Computed values

H$_4$Mg$_3$O$_5$ [P$\bar{3}$m1, trigonal], uniaxial strain ε = +1% along [1$\bar{1}$00]
functional: rev-vdW-DF2
hole conductivity effective mass (directional harmonic mean): 1.399 mₑ
elastic strain energy: 0.320 meV atom⁻¹
σ$_{uniaxial}$ (tensile > 0): 1.639 GPa

PbSn$_4$ [I$\bar{4}$m2, tetragonal]
functional: DFT-PBE
E$_f$: 0.06 eV/atom